First-principles data

monoclinic Mn2As3O10 (space group P2_1/m)
functional: PBE+U
a-axis lattice constant: 4.962 Å
length of lattice vector b: 9.031 Å
unit-cell edge length c: 9.448 Å
β (conventional cell): 97.10 °

Co2NiCu (space group R3m), +2.4% biaxial strain in the (10-10) plane, other dimensions held
functional: AM05
DOS near E_F (about ±0.2 eV): 0.929 states/eV per atom
average Fermi velocity: 3.129 10⁵ m/s
degree of spin polarisation around E_F: -61.10 %
largest local spin magnetic moment μ_spin: 1.610 μB

cubic Ca2TiPbO6 (space group Fm-3m)
functional: MACE-MPA-0 (machine-learned potential)
remark: without LO-TO splitting
top zone-centre optical mode: 780 cm^-1

trigonal InGaP2 (space group P3m1)
functional: DFT-PBEsol
calculated electronic band gap: 0.65 eV
experiment: InGaP2 (phase not stated): band gap 1.8 eV

monoclinic Sr2PbSnO6 (space group C2/m)
functional: SevenNet-0+D3(BJ) (machine-learned potential)
remark: without LO-TO splitting
top zone-centre optical mode: 658 cm^-1

cubic gadolinium nitride (space group Fm-3m), (110) in-plane biaxial strain of +1%, no out-of-plane cell relaxation
functional: PET-OMat-S (machine-learned potential)
remark: without LO-TO splitting
top zone-centre optical mode: 60 cm^-1

trigonal InGaAlP3 (space group P3m1), (0001) plane strained biaxially by -1%
functional: DFT-PBEsol
atomic volume: 21.6 Å3/atom

orthorhombic InGa2N3 (space group Imm2)
functional: DFT-PBE
heat of formation: -0.24 eV per atom

CaBrCl (space group P2/m), +2.4% biaxial strain in the (001) plane
functional: DFT-HSE06
calculated electronic band gap: 6.20 eV

tetragonal Li2TaNbO6 (space group I4mm), (001) plane strained biaxially by +1.5%
functional: PET-OMat-S+D3(BJ) (machine-learned potential)
atomic volume: 12.9 Å3/atom

cubic sodium molybdate, +1% [001] uniaxial strain
functional: PBEsol+U
orientationally averaged effective hole mass (harmonic average): 5.845 m0
elastic strain energy: 0.243 meV per atom
uniaxial tensile stress (negative in compression): 0.825 GPa

rhombohedral aluminum sulfide (space group R-3c)
functional: DFT-PBEsol
orientationally averaged effective hole mass (harmonic average): 0.656 m0

hexagonal indium monotelluride (space group P6_3/mmc)
functional: r2SCAN+D3(BJ)
DOS near E_F (about ±0.2 eV): 0.303 states/eV per atom
average Fermi velocity: 8.622 10⁵ m/s
E − E(R3m): 70.31 meV per atom

ScInN2 (space group P4/mmm)
functional: DFT-PBE
heat of formation: -0.74 eV per atom

rhombohedral PbB2GeO6 (space group R-3), (0001) plane strained biaxially by -1.5%
functional: DFT-PBE
calculated electronic band gap: 3.55 eV

InGa2AsSb2 (space group I-4m2), +0.5% uniaxial strain along [100]
functional: DFT-r2SCAN
unit-cell edge length c: 18.39 Å
mass per unit volume: 5.502 g cm⁻³
⟨d_NN⟩: 2.618 Å
minimum first-shell distance around In: 2.784 Å
longest In–neighbour distance in the first coordination sphere: 2.786 Å

BaAlGaO3H2 (space group P-62c)
functional: AM05
calculated minimum direct band gap: 2.722 eV

monoclinic HgBiO2 (space group P2_1/m)
functional: PBE+D3(BJ)
atomic volume: 18.1 Å3/atom

rhombohedral ZrTaSiN (space group R3m), with the lattice vectors of ZrVSiN
functional: DFT (LDA)
⟨d_NN⟩: 2.238 Å
mean distance d_avg of the 3 nearest atoms from the Ta site: 2.093 Å

rhombohedral Al2Ga3As5 (space group R3m)
functional: DFT (LDA)
atomic volume: 22.3 Å3/atom

Al3P2As (space group P3m1), +2.25% biaxial strain in the (10-10) plane, other dimensions held
functional: DFT-PBEsol
calculated minimum direct band gap: 2.032 eV

Ti2GaAl (space group Cmmm)
functional: DFT-r2SCAN
remark: without LO-TO splitting
top zone-centre optical mode: 350 cm^-1

rhombohedral KNbO3 (space group R3m), +0.5% uniaxial strain along [11-20]
functional: DFT-PBE
elastic strain energy: 0.036 meV per atom
uniaxial tensile stress (negative in compression): 0.179 GPa

Ca2FeNbO6 (space group P4/mmm)
functional: DFT (LDA)
DOS near E_F (about ±0.2 eV): 0.285 states/eV per atom
degree of spin polarisation around E_F: -59.29 %